DFT results

According to r²SCAN, cubic La3ThN4 (Pm-3m) has a calculated density of 8.05 g/cm³, a decomposition energy (negative if stable) of 42 meV atom⁻¹, an E_coh of 6.20 eV/atom and a DOS at the Fermi level of 0.19 per eV per atom.